{"formula": "CePuBr6", "sg": "C2/m", "xc": "r²SCAN+rVV10", "V/N [Å3/atom]": 36.1}
{"formula": "CaPtH3", "sg": "C2/c", "xc": "DFT (r2SCAN)", "V/N [Å3/atom]": 11.3}
{"formula": "CaScMg4", "sg": "F-43m", "xc": "DFT (r2SCAN)", "V/N [Å3/atom]": 25.6}
{"formula": "C15H18ClNO2", "sg": "P21", "xc": "r²SCAN+rVV10", "V/N [Å3/atom]": 8.6}
{"formula": "Sc3Au4Zn2", "sg": "C2/m", "xc": "DFT (r2SCAN)", "V/N [Å3/atom]": 18.2}
{"formula": "Cs2KUCl6", "sg": "Fm-3m", "xc": "r²SCAN+U", "V/N [Å3/atom]": 37.4}
{"formula": "Sr8Rh3TaO16", "sg": "I-4", "xc": "DFT (r2SCAN)", "V/N [Å3/atom]": 13.9}
{"formula": "Cs2AuBr4", "sg": "P4/mmm", "xc": "r²SCAN+rVV10", "V/N [Å3/atom]": 41.3}